Simulation summary

According to B3LYP-D4/C-PCM with no outer waters, [In(C$_2$H$_3$O$_2$)$_2$(H$_2$O)$_4$]+ in water (octahedral, singlet, ligand bound by 2 carboxyl O; ligand, in any protonation state: acetate) has a shortest In–O(carboxyl) bond length of 2.133 Å, a length of the longest indium–carboxyl oxygen bond of 2.147 Å, a shortest In–OH2 bond length of 2.201 Å and a maximum In–O(water) bond length of 2.249 Å.
At the B3LYP-D4/C-PCM with no outer waters level, [In(C$_4$H$_5$NO$_4$)(H$_2$O)$_3$]+ in water (octahedral, singlet, ligand bound by 1 amine N and 2 carboxyl O; ligand, in any protonation state: L-aspartate) shows a shortest In–O(carboxyl) bond length of 2.149 Å, a length of the longest indium–carboxyl oxygen bond of 2.176 Å, a distance from the In center to the coordinated amine nitrogen of 2.236 Å, a shortest In–OH2 bond length of 2.214 Å and a maximum In–O(water) bond length of 2.233 Å.